Q: What does DFT-r2SCAN give for RuCuF6 (space group P-1)?
A: The effective mass of electrons at an angle of 37° to the crystallographic c axis is 1.5 m₀, the electron effective mass at 38° from the normal to the bc plane is 3.4 m₀ and the electron effective mass at 14° from the normal to the ac plane is 6.0 m₀.

Q: What does DFT-r2SCAN give for GaScCa2S5 (space group Cmc21)?
A: The effective electron mass in the a direction is 0.36 m₀, the electron effective mass along c is 0.68 m₀ and the b-axis electron effective mass is 2.5 m₀.

Q: What does r2SCAN+rVV10 give for C2H4N6O2 (space group C2/c)?
A: The m_e* (⊥ ab) is 8.0 m₀, the b-axis electron effective mass is 18 m₀ and the effective electron mass in the a direction is 25 m₀.

Task: estimate the r2SCAN+rVV10 result for IrBrCl6 (space group C2/c).
Answer: effective electron mass in the a direction 11 m₀ and b-axis electron effective mass 19 m₀

Q: What does r2SCAN+rVV10 give for 3R-niobium disulfide (space group R3m)?
A: The in-plane (ab) electron effective mass is 1.7 m₀ and the electron effective mass along c is 9.0 m₀.

Task: estimate the r2SCAN+U result for NiNaCs2F6 (space group C2/m).
Answer: effective electron mass in the a direction 8.0 m₀ and b-axis electron effective mass 9.8 m₀

Q: What does r2SCAN+rVV10 give for PuSe2IBr (space group P-1)?
A: The electron effective mass m_e* (3° off the b-axis) is 18 m₀.

Task: estimate the r2SCAN+rVV10 result for C11H18N4O2S2 (space group P-1).
Answer: electron effective mass at 10° from the normal to the ac plane 6.7 m₀ and effective mass m_n* for electrons 7° away from the a axis 21 m₀

Q: What does DFT-r2SCAN give for CeAg3Cs2F12 (space group C2)?
A: The effective electron mass in the a direction is 2.4 m₀ and the b-axis electron effective mass is 6.2 m₀.

Task: estimate the r2SCAN+U+rVV10 result for Fe2RbCsBr8 (space group P-1).
Answer: effective electron mass in the a direction 13 m₀

Task: estimate the r2SCAN+rVV10 result for AlRb2Br5 (space group I4mm).
Answer: in-plane (ab) electron effective mass 0.45 m₀ and electron effective mass along c 0.63 m₀

Q: What does r2SCAN+rVV10 give for C8H7ClO (space group P212121)?
A: The effective electron mass in the a direction is 2.0 m₀, the b-axis electron effective mass is 2.6 m₀ and the electron effective mass along c is 18 m₀.